1. Si-I, N-C pair (Nᵢ–Cᵢ), charge 0, spin 1/2, about Cs symmetry, nucleus: Si with 4 Si at 2.32 to 2.36 Å, 3.42 Å from the atom with the most spin, mean of 2 alike: HSE06 hybrid DFT ∫(ρ↑ − ρ↓) dV over the atom's Voronoi cell 0.036 electrons, net s-electron spin within the atom's projector augmented-wave sphere 0.004 electrons, local p-channel spin population (PAW-sphere projection) 0.014 electrons
2. 4H-SiC [P63mc], Ti on Si's site next to a vacancy of C, 4H polytype, charge +1, spin 1/2, on the hexagonal site of C and the quasi-cubic site of Si, about Cs symmetry, nucleus: Ti with 3 C at 2.00 to 2.13 Å, part of the defect and with the most spin: DD-PBE0 on HSE06 geometries ∫(ρ↑ − ρ↓) dV over the atom's Voronoi cell 0.420 electrons